formula	space group	system	method	remark	E$_{form}$ [eV]
AlInO$_{3}$	R3m, No. 160	neutral Al antisite on the In site (AlIn), 35-atom host supercell, chemical potentials taken from the elemental phases	SevenNet-l3i5 (machine-learned potential)	-	-3.1
Cr$_{2}$Tl	I4/mmm, No. 139	neutral Tl antisite on the Cr site (TlCr), supercell size: 27 atoms, chemical potential limit: Tl-rich	PET-MAD-S 1.6 (machine-learned potential)	-	3.1
Ga2AlAs3	Cm	neutral As vacancy (next to 1 Al and 3 Ga), 30-atom cell, from the pure elements	DFT (PBEsol)	doubtful: it includes the strain energy of another functional's geometry	3.6
AlBN$_{2}$	Cm, No. 8	neutral Al vacancy (VAl) (5-fold site), (001) biaxial strain ε = -0.5% (indexed on the ordered crystal's axes), 32 atoms per cell, elemental reference states	RPBE	doubtful: it includes the strain energy of another functional's geometry	5.1